{"compound": "ZnMgGeS₄", "space_group": "I-4, #82", "system": "+1.2% uniaxial strain along [110]", "method": "PBEsol", "ΔE vs. the undeformed cell [meV/atom]": 0.572, "axial stress under uniaxial loading (tensile positive) [GPa]": 0.715}
{"compound": "ordered AlP₀.₅As₀.₅", "space_group": "P-4m2, #115", "system": "-3% biaxial strain in the (110) plane", "method": "PBEsol", "ΔE vs. the undeformed cell [meV/atom]": 15.20, "average of the two in-plane principal stresses (tension taken as positive) [GPa]": -3.862}
{"compound": "K2AcLuSe4", "space_group": "P2/m", "method": "r2SCAN", "mass per unit volume [g/cm^3]": 5.270, "mean nearest-neighbour (NN) spacing [Å]": 3.019, "a [Å]": 7.553, "cell parameter along the b axis [Å]": 4.346, "cell length c [Å]": 8.041, "angle between the a and c axes of the conventional cell [°]": 108.1}
{"compound": "ScMgNO", "space_group": "P4/mmm, #123", "system": "+1.2% uniaxial strain along [001]", "method": "PBEsol", "ΔE vs. the undeformed cell [meV/atom]": 1.274, "axial stress under uniaxial loading (tensile positive) [GPa]": 3.431}
{"compound": "MgCu₂Sr₂O₂Se₂", "space_group": "I4/mmm, #139", "method": "HSE06", "conduction-band effective mass [mₑ]": 0.22}
{"compound": "MgH2CdO2Cl2", "space_group": "P3m1", "method": "G0W0+BSE", "ground-state direct-exciton binding energy [eV]": 0.803, "n_BSE(589 nm)": 1.759}
{"compound": "Li2HgSiSSe3", "space_group": "Cm", "method": "DD-RSH-CAM", "calculated direct band gap [eV]": 2.877}
{"compound": "Al₂ZrSr₂BaO₉", "space_group": "P-3m1, #164", "method": "LDA", "volume [Å³ per atom]": 12}
{"compound": "PtAgMo", "space_group": "I4mm, #107", "method": "HSE06", "calculated VBM–CBM gap [eV]": 0.0}
{"compound": "ordered InTe₀.₅Se₀.₅", "space_group": "Cm, #8", "system": "+3% uniaxial strain along [010], other dimensions held", "method": "HSE06+D3", "calculated VBM–CBM gap [eV]": 1.0}
{"compound": "ferroelectric orthorhombic HfO₂", "system": "at 10 GPa", "method": "PET-OMAD-S+D3(BJ) (machine-learned potential)", "average lattice thermal conductivity at 300 K [W m⁻¹ K⁻¹]": 15.32, "Tr(κ_L)/3 at 300 K with zero isotopic mass variance [W m⁻¹ K⁻¹]": 15.39, "experimental value": "HfO2 (monoclinic, P21/c) at ambient pressure: thermal conductivity 1.14 W/(m K)"}
{"compound": "Al₃Sr₂Ge", "space_group": "R-3m, #166", "method": "r2SCAN", "electronic DOS in a window of about ±0.2 eV centered on the Fermi energy [states/eV per atom]": 0.398, "directionally averaged bare plasma frequency [eV]": 4.431, "bare in-plane plasma frequency ω_p,ab [eV]": 4.620, "Drude plasma energy ħω_p along the c axis [eV]": 4.025, "orientationally averaged ρλ figure of merit [10⁻¹⁶ Ω m²]": 17.77, "basal-plane ρλ [10⁻¹⁶ Ω m²]": 16.72}